the Σ51 (551)[1-10] symmetric tilt grain boundary in fcc Rh was studied in r2SCAN + Landauer transport (remark: this method missed its lab check), where its specific resistance equals 0.412 fΩ m², its average electron reflection coefficient equals 48.7 % and its Landauer conductance per unit cross-sectional area equals 1.182 ×10¹⁵ S/m². the L1_2 Al3Sc(111)/B/L1_2 Al3Sc(111) junction with 8.1 B atoms/nm² (listed from the bottom up, close-packed rows parallel, the two leads aligned) was studied in r2SCAN + Landauer transport (remark: this method missed its lab check on sharp joins of pure metals; an idealized interface; a lower structure may exist), where its specific resistance equals 1.72 fΩ m², its average electron reflection coefficient equals 48.1 % and its Landauer conductance per unit cross-sectional area equals 0.2799 ×10¹⁵ S/m².